DFT results

| Compound | Symmetry | Theory | Result |
|---|---|---|---|
| Si2Ti3V | No. 65 | r2SCAN | formation energy -0.6 eV/atom |
| Br2Na4O | No. 139 | DD-RSH-CAM | calculated smallest direct gap 5.246 eV |
| AlCuPtTa | No. 216 | r2SCAN | density of states within about 0.2 eV of the Fermi level 0.450 states/eV per atom; mean Fermi velocity 4.803 10⁵ m/s; shear modulus (Hill average) 37.57 GPa; Young's modulus (Hill average) 106.2 GPa; elastic constant C11 222.6 GPa; elastic constant C12 194.8 GPa |
| ordered Mg0.5Zn0.5Se | No. 115 | r2SCAN | volume 24 Å³/atom |